## CsNaPH (space group P3m1)
PBEsol results
remark: doubtful
harmonic mean of the directional hole effective masses: 1.587 m_0